DFT results

formula, case, functional, remark, "C-13 Fermi contact hyperfine constant A_iso of the most spin-polarized atom, charge state -1 [MHz]"
C_i defect near the interface of nitrided SiO2 on the (11-20) face of 4H-SiC, "2.3 Å into the 4H-SiC from interface 2, bonded to 1 C + 1 N + 1 Si at charge +2, bonded to 4 Si at charge -1", HSE06, one site in one model; the defect moves or rebonds away from this site; its depth differs with its charge; this method missed its lab check, 70.9